Calculated properties

formula, symmetry, method, lowest optical phonon at the zone centre (negative if imaginary) [cm⁻¹]
Nb2W2Mo3, #12, PET-OMat-S (machine-learned potential), 107.7
Mg4Pd3Au, R-3m, PET-OMAD-S (machine-learned potential), 65.88